DFT results

* Ag3SiS4 in Pmn2_1: DFT (r2SCAN) crystal density 4.62 g/cm3, energy relative to the most stable decomposition products 31 meV/atom, cohesive energy 3.48 eV/atom, density of states at the Fermi energy 0.68 per eV per atom
* La2Ni2O5 in C2/c: Boltzmann equation in r²SCAN+U coherence fraction κC/κL at 300 K (r2SCAN+U, BTE) 17.29 %, mean relative phonon linewidth at 300 K (r2SCAN+U) 3.8 %
* Ca3Rh2Bi3 in P4/mmm: r²SCAN+rVV10 (remark: the magnetic order is undecided) maximum magnetic moment on an individual atom 0.38 μ_B, saturation magnetization 0.05 T, magnitude of the spin polarization at the Fermi level 49 %, E(lowest non-FM order) − E(FM) 0.0 meV per magnetic atom
* NbNiSi in Pnma: r²SCAN, from the Fermi surface mean plasma frequency 2.61 eV
* Ag2MgSiTe4 in I-42m: Boltzmann equation in r²SCAN+rVV10 off-diagonal fraction κOD/κL at 300 K (BTE, r2SCAN) 9.98 %, max/min LTC anisotropy at 300 K (DFT-r2SCAN + BTE) 1.50, lattice contribution to the thermal conductivity along the least conducting axis at 300 K, calculated by solving the BTE with the r²SCAN functional 0.72 W/(m K), mean phonon Γ/ω at 300 K (r2SCAN BTE) 4.31 %, r²SCAN+rVV10 κl,avg at T = 300 K 0.966 W/(m K)
* K3Sr2SbO6 in C2/m: DFT (r2SCAN) shear modulus G 37 GPa, Young's modulus 95 GPa
* SrMg2P2 in P-3m1: G₀W₀@r²SCAN Nv*K* (holes, G_0W_0) 2.1, mh* (G0W0, lightest direction) 0.82 m_e, G₀W₀ quasiparticle hole mass in the direction of largest mass 0.90 m_e, assured hole complexity factor (G0W0) 2.1, assured hole density-of-states effective mass (G0W0) 1.39 m_e
* Zn3BeO4 in I-42m, (102) surface: DFT (r2SCAN) E_surf 1.20 J/m²
* K2ZrTeO6 in Fm-3m: r²SCAN+rVV10 bulk modulus K 173 GPa
* ZrTiAs2 in P6_3mc, (10-10)-oriented surface: DFT (r2SCAN) E_surf 1.16 J/m²
* Mn3Ni9Ga4 in Pm-3m: DFT (r2SCAN) ΔEf -0.34 eV/atom
* AgCuHgGeSe4 in I-4: hybrid DFT (HSE06) computed energy band gap 0.65 eV
* Ru2FeSi in Fm-3m, (331)-oriented surface: DFT-PBEsol E_surf 2.78 J/m²
* Pd5Se8 in F-43m: DFT (r2SCAN) bulk modulus K 62 GPa
* SrCu2GeS4 in P3221: r²SCAN+rVV10 ΔEf -0.95 eV/atom
* Nb8Os in I4/mmm, (211)-oriented surface: DFT (r2SCAN) E_surf 2.65 J/m²